crystal, space group, system, functional, result
Rh4(CO2)(CO3)4, P4/nmm, spin-restricted, r²SCAN+rVV10, calculated smallest valence-to-conduction band separation at the same k-point 0.73 eV
LiY2ZrON3, R3m, -, HSE06, calculated smallest valence-to-conduction band separation at the same k-point 3.02 eV; calculated energy gap including spin-orbit interaction 2.41 eV
NaLi3Sr2S4, P4/nmm, -, HSE06, calculated smallest valence-to-conduction band separation at the same k-point 3.54 eV
Cu3FeGaRh3O9, P3m1, -, r²SCAN+U+rVV10, calculated smallest valence-to-conduction band separation at the same k-point 0.99 eV
Al2VO4, Pmmn, -, HSE06, calculated smallest valence-to-conduction band separation at the same k-point 1.78 eV; volumetric mass density 4.21 g/cm3; ΔE vs. competing phases 19 meV atom⁻¹
SrY2ZnO5, Pnma, -, r2SCAN, calculated smallest valence-to-conduction band separation at the same k-point 3.35 eV
YZrIrO6, Pca21, -, r2SCAN, calculated smallest valence-to-conduction band separation at the same k-point 0.55 eV
K2NiC25N(PF6)F4, P1, -, HSE06, calculated smallest valence-to-conduction band separation at the same k-point 0.32 eV
SrFeN2, P21, -, r²SCANh, calculated smallest valence-to-conduction band separation at the same k-point 0.92 eV; volumetric mass density 4.84 g/cm3; ΔE vs. competing phases 117 meV atom⁻¹
ScOsO4, I-4m2, -, HSE06, calculated smallest valence-to-conduction band separation at the same k-point 2.33 eV; volumetric mass density 6.53 g/cm3; ΔE vs. competing phases 65 meV atom⁻¹
SrAgNbO4, Cmc21, -, r2SCAN, calculated smallest valence-to-conduction band separation at the same k-point 2.46 eV
CoSbPO6, P312, -, r²SCAN+U+rVV10, calculated smallest valence-to-conduction band separation at the same k-point 3.72 eV